DFT results

r²SCAN ΔSCF on r²SCAN+rVV10 geometries gives a C atom (bonded to H, C and N; one of 2 alike) of intact adsorbed 1,3-dimethylimidazol-2-ylidene on amorphous SiO2 bearing 4.1 OH groups per square nanometer (θ = 0.69 nm⁻²) (remark: not checked against measurements; one small patch, and a learned potential made the glass; the surface is metastable, as it has a lower form; at best metastable, as a reacted form is lower) a core-level C 1s binding-energy shift (relative to C bonded to H, C and N in gaseous IMe) of 1.20 eV, an initial-state part of the C 1s shift (relative to C bonded to H, C and N in gaseous IMe) of 1.83 eV and a final-state (screening) part of the C 1s shift (relative to C bonded to H, C and N in gaseous IMe) of -0.63 eV.